First-principles data

formula & symmetry & system & method & remark & result \\
\hline
CeOBiS2 & P4/nmm & - & DFT-r2SCAN & - & mean density of states in a window of roughly ±0.2 eV centred on E$_{F}$ 0.600 states/eV per atom; spin polarization ratio near the Fermi energy 71.35 %; maximum local spin moment 0.736 μ_B \\
FrK2H3 & P-3m1 & - & DFT-PBEsol & - & softest optical mode frequency at q = 0 (negative if unstable) 44.22 cm^-1; direction-averaged optical dielectric constant 3.250; directionally averaged long-wavelength refractive index 1.803; refractive index difference n$_{e}$ − n$_{o}$ 0.000 \\
ZnBi$_{2}$MnO$_{6}$ & R3, rhombohedral & neutral V$_\text{O}$ defect (3-fold site), cell size N$_{atoms}$ = 30 & MN12-SX & - & calculated max. energy gap near E$_{F}$ 1.029 eV; calculated energy of the lowest unoccupied state relative to the highest occupied state 0.796 eV; cell spin magnetic moment 9 μ_B; maximum local spin moment 3.743 μ_B \\
ordered Cd$_{0.8}$Zn$_{0.2}$Se$_{0.2}$Te$_{0.8}$ & I$\bar{4}$m2, tetragonal & Ga$_\text{Cd}$ defect (next to 4 Te), 1 in every 20 substituted & DFT-r2SCAN & - & calculated max. energy gap near E$_{F}$ 0.954 eV; calculated energy of the lowest unoccupied state relative to the highest occupied state 0.000 eV \\
Rh$_{2}$Ni$_{3}$ & - & (001) thin film, ≈13-Å-thick layer, film plane {110} in the underlying cubic frame, outermost Ni exchanged for Co & DFT-r2SCAN & - & magnetization M 1.11 μ_B/atom \\
barium zirconate & I4/mcm, tetragonal & Ti$_\text{Ba}$ defect, 1 in every 6 substituted & DFT-PBEsol & - & substitutional energy 3.62 eV \\
WSnS2Se2 & - & Te substituting for Se (2-fold site) in a sheet, 25% Te & rev-vdW-DF2 & - & mean density of states in a window of roughly ±0.4 eV centred on E$_{F}$ 0.418 states/eV per atom \\
VOBr2 & Immm & sheet, 3 layers & LDA+U & - & calculated band gap E$_{g}$ 0.40 eV \\
K$_{2}$ScBiTe$_{4}$ & P2/m, monoclinic & I$_\text{Te}$ defect (next to 2 Bi, 3 K and 1 Sc), 1 in every 16 substituted & DFT (LDA) & doubtful: it includes the strain energy of another functional's geometry & substitutional energy -0.07 eV \\
Ca$_{2}$Pd$_{3}$Si & R$\bar{3}$m, rhombohedral & As$_\text{Si}$ defect, 1 in every 4 substituted & DFT-r2SCAN & - & mean density of states in a window of roughly ±0.4 eV centred on E$_{F}$ 0.363 states/eV per atom \\
Zn$_{6}$SeTe$_{5}$ & Pmm2, orthorhombic & Cd$_\text{Zn}$ defect (site 1 of 4), 1 in every 12 substituted & MACE-MPA-0 (machine-learned potential) & - & substitutional energy 0.10 eV \\
Al$_{6}$As$_{5}$Sb & Pmm2, orthorhombic & neutral V$_\text{Al}$ defect (site 2 of 4), vs. pure elements, 48 atoms/cell & PET-OMat-S (machine-learned potential) & - & formation enthalpy 3.80 eV \\